VAl3 (space group I4/mmm), cleavage on the (100) plane, D022 structure, cut between atomic planes 1.87 Å apart, with V and Al outermost on both sides | RPBE on rescaled r2SCAN geometries (remark: not checked against measurements; may be of another magnetic state) | relaxed work of separation (both faces together, in the 1×1 cell): 3.52 J/m² | rigid work of separation (both faces together, unrelaxed): 3.62 J/m² | peak traction (in rigid separation, estimated at r2SCAN's peak opening): 25.2 GPa
sinoite (disilicon dinitride oxide), Sc incorporated on the Si sublattice, charge +1, spin 1, about C1 symmetry, nucleus: Si with 1 O at 1.61 Å and 3 N at 1.70 to 1.73 Å, 3.36 Å from the atom with the most spin | r2SCAN on HSE06 geometries | net spin on the atom (in its Voronoi cell): -0.005 electrons